DFT results

With HSE06-D3(BJ)//r2SCAN+rVV10, we obtain for the reaction GeCl4(g) → GeCl3* + Cl* (dissociative adsorption; GeCl3 goes to the Ge atom and Cl to the Si atom) at the two atoms of one dimer (bare Si and bare Ge) on otherwise H-passivated Si(001)-2×1 surface (in-plane supercell area 2.36 nm²) (remark: r2SCAN+rVV10 missed its lab check on barriers) an activation barrier from the adsorbed state of 0.12 eV, an energy of the transition state above the separated reactants of -0.46 eV, an activation energy of the reverse reaction of 2.83 eV and a max(E_j − E_i) over all states i and later states j of the reaction path of 0.12 eV.

With RPBE//r2SCAN+rVV10, we obtain for the reaction O-Hf(MeCp)2(OMe)* → O-HfH(MeCp)2* + H2C=O (β-hydride elimination; following O-H* + Hf(MeCp)2Me(OMe) → O-Hf(MeCp)2(OMe)* + CH4; the grafted Hf is bonded to one O of the surface) on α-cristobalite SiO2(101) with 4.9 single Si-OH groups per nm² (in-plane supercell area 1.63 nm²) (remark: not checked against measurements; a lower path may exist) an energy barrier of 2.44 eV and a reverse barrier from the adsorbed products of 0.69 eV.

Calculations on the etch step F2(g) → F (on a further Si) + F (on the site's neighbour Si and the site's own Sn), with the surface's Si-Sn (the named bond) parted (the first reaction of F2 near the Sn-Si back bond of (*Si)2SnF2; once the site has reacted with 1 F2; Sn in place of the reacting Si atom) on (2×1) Si(100) with one fluorine atom chemisorbed on each atom of the surface dimers (A_cell = 1.18 nm²) with r2SCAN+rVV10 (remark: this method missed its lab check on barriers; another bond may react more easily; the saddle may be that of another motion) yield an energy barrier from the adsorbed reactants to the transition state of 0.02 eV, a ΔE_TS vs. isolated reactants of -0.17 eV, a reverse barrier height of 5.68 eV and an overall forward barrier (maximum energy rise between any two states in reaction order) of 0.02 eV.

Calculations on the reaction O-H* + Hf(NMe2)4 → O-Hf(NMe2)3* + HNMe2 (first ligand exchange) on 4H-SiC(0001), with one OH on each top Si atom (in-plane supercell area 0.98 nm²) with rev-vdW-DF2//r2SCAN+rVV10 (remark: r2SCAN+rVV10 missed its lab check on barriers; a barrierless path may exist; a lower path may exist; on the hexagonally stacked one of this polytype's two terraces) yield an activation barrier from the adsorbed state of 0.18 eV and an energy of the transition state above the separated reactants of -0.50 eV.

Calculations on the reaction TiCl4 → TiCl3* + Cl* on amorphous HfO2 with 6.7×10¹⁴ OH/cm² (in-plane cell area 1.19 nm²) with ωB97M-V//r2SCAN+rVV10 (remark: r2SCAN+rVV10 missed its lab check on barriers; a lower path may exist; a proton moves first, over the path's highest saddle; includes a surface proton's move; one patch of a glass that a learned potential made; other bonds change too; the adsorbed molecule has a nearly broken bond) yield an E_a from the adsorbed state of 0.54 eV.

Calculations on the reaction Ga(CH3)3(g) → Ga(CH3)2* + CH3* (dissociative adsorption; Ga(CH3)2 goes to the N rest atom and CH3 to the Al adatom) at an adatom and the nearest rest atom (bare Al and bare N) on clean AlN(000-1) with a 2×2 Al-adatom reconstruction (in-plane supercell area 1.00 nm²) with HSE06-D3(BJ)//r2SCAN+rVV10 (remark: r2SCAN+rVV10 missed its lab check on barriers) yield an activation barrier from the adsorbed state of 0.15 eV, an energy of the transition state above the separated reactants of -3.08 eV and an activation energy of the reverse reaction of 0.79 eV.

With optB88-vdW//r2SCAN+rVV10, we obtain for the reaction C7H5O* + H2O → benzaldehyde + OH* at a full inhibitor layer of benzaldehyde (bound by benzaldehyde → C7H5O* + ½ H2; 2.5 per nm²) on clean Ru(0001) (in-plane cell area 1.57 nm²) (remark: r2SCAN+rVV10 missed its lab check on layers' densities and losses; includes a rearrangement of the surface) an E_a from the adsorbed state of 1.22 eV.

With HSE06-D3(BJ)//r2SCAN+rVV10, we obtain for the reaction MoOF4 → MoOF3* + F* on a-Si3N4 with 4.3 NH2/nm² and 4.3 NH/nm² (in-plane cell area 1.16 nm²) (remark: r2SCAN+rVV10 missed its lab check on barriers; an electron probably moves on adsorption; its edge-sharing tetrahedra may be unusually reactive; one patch of a glass that a learned potential made; the slab has a lower form) an E_a from the adsorbed state of 1.20 eV.

With rev-vdW-DF2//r2SCAN+rVV10, we obtain for the reaction B(C2H5)3(g) → B(C2H5)2* + C2H5* (dissociative adsorption; B(C2H5)2 goes to the N atom and C2H5 to the In atom) at two bonded surface atoms (bare In and bare N) on InN(10-10) surface without adsorbates (in-plane supercell area 1.61 nm²) (remark: r2SCAN+rVV10 missed its lab check on barriers) an activation barrier from the adsorbed state of 0.38 eV, an energy of the transition state above the separated reactants of -1.20 eV and an activation energy of the reverse reaction of 1.39 eV.